{"formula": "Al4PSb3", "sg": "R3m, #160", "xc": "r2SCAN meta-GGA", "formation energy [eV per atom]": -0.31}